Simulation summary

Q: What does r2SCAN+D3(BJ) give for Po$_3$Se$_2$S$_4$ (space group #1)?
A: The V/N is 27.8 Å^3/atom.

Q: What does MACE-MPA-0 (machine-learned potential) give for ordered Cd$_{0.2}$Zn$_{0.8}$O (space group #160) ((0001)-plane biaxial strain: +1%)?
A: The V/N is 13.4 Å^3/atom.

Q: What does GGA-PBEsol give for Hf$_2$ZrRh (space group #123)?
A: The V/N is 19.2 Å^3/atom.

Task: estimate the HSE06 hybrid DFT result for Ti$_3$Ag$_4$ (space group #139).
Answer: V/N 17.0 Å^3/atom

Q: What does r2SCAN+SOC give for SrLaCdIn (space group #216)?
A: The V/N is 31.8 Å^3/atom.

Q: What does TPSS give for TaNbV$_2$C$_2$ (space group #156)?
A: The V/N is 12.5 Å^3/atom.

Task: estimate the BLYP result for Ba$_3$InO (space group #221) ((001)-plane biaxial strain: +1%).
Answer: V/N 36.1 Å^3/atom

Task: estimate the GGA-PBEsol result for copper(III) fluoride (space group #182) ((10-10)-plane biaxial strain: -3%).
Answer: V/N 10.4 Å^3/atom